Computed values

r2SCAN run on VTi₂O₄ (Fdd2), (210) surface plane finished: surface energy per unit area = 1.5 J/m²
r2SCAN run on Si₂N₃H (silicon nitride imide) (Cmc2₁) finished: r2SCAN high-frequency relative permittivity = 3.62
HSE06 run on InOF (indium oxide fluoride) (Fddd) finished: calculated smallest direct gap = 3.11 eV
r²SCAN+rVV10 run on BaNa₄Sb₂ (R3̄m) finished: mean atomic volume = 31 A^3/atom
r2SCAN run on CoCaSi₂ (P2₁/m), (111) surface plane, no spin finished: electron work function = 3.8 eV
r²SCAN+D4 run on pilsenite (Bi₄Te₃) finished: magnetization M = 0.0 Bohr magnetons per atom
r²SCAN+U run on V₄SrO₉ (P4/n) finished: density ρ = 3.89 g cm⁻³, formation energy ΔEcp relative to the most competing phases = 17 meV per atom
r2SCAN run on PdMg₃Y (P2₁/m) finished: formation energy = -0.4 eV per atom
r2SCAN run on InRh₂Si (Pnma), (201) surface plane finished: surface energy per unit area = 1.2 J/m²
r²SCAN+rVV10 run on SiPN₃ (P2₁) finished: static dielectric constant ε0 = 8
r2SCAN run on GeSiO₄ (C222₁) finished: formation energy = -2.4 eV per atom
r2SCAN run on chalcopyrite cadmium tin diphosphide finished: bulk elastic modulus = 65 GPa